Within DFT (PBEsol), GaIn5P3Sb3 in Pmm2 is found to have a K0 of 54 GPa.
The (100) facet of Pt5Al in C2/m (22.9 Å thick layer) was studied in BEEF-vdW, where its electron work function equals 5.53 eV.
Within hybrid DFT (HSE06), the (11-20) facet of RbBrF2 in R-3m (9.1 Å thick layer) is found to have a calculated minimum direct band gap of 4.749 eV.
Within hybrid DFT (HSE06), Ag3Bi3ZrS8 in R-3m is found to have a volume per atom of 23.3 Å3/atom.